Computed values

r²SCAN predicts that N_i at a pure-edge threading dislocation with b = 1/3⟨11-20⟩ in hexagonal gallium mononitride (P6$_{3}$mc, hexagonal) (Burgers vector 1/3⟨11-20⟩, line along [0001], glide plane (1-100), core structure: 5/7 ring, one defect per 10.4 Å of line) (remark: not checked against measurements) has a charge transition level ε(+1/0) at the dislocation core, relative to the bulk VBM of 1.49 eV.

r²SCAN predicts that Ga on Si's site at the Si core of the Frank partial of vacancy type in SiC (P63mc) (4H polytype, Burgers vector 1/4[0001], line along ⟨11-20⟩, fault plane (0001), lowest core structure found, one defect per 12.3 Å of line) (remark: not checked against measurements) has a charge transition level ε(+1/0) at the dislocation core, relative to the bulk VBM of 0.94 eV, a charge transition level ε(0/-1) at the dislocation core, relative to the bulk VBM of 1.58 eV and a bulk defect level (0/-1) above E$_{v}$ of 0.13 eV.

r²SCAN gives S_Te at the Te core of the 30° Shockley partial dislocation in cubic cadmium(II) telluride (F-43m, cubic) (dislocation with b = 1/6⟨112⟩ and u = ⟨110⟩ on the (111) slip plane, lowest-energy core found, one defect per 18.5 Å of dislocation) (remark: not checked against measurements) a charge transition level ε(+2/0) at the dislocation core, relative to the bulk VBM of 0.55 eV.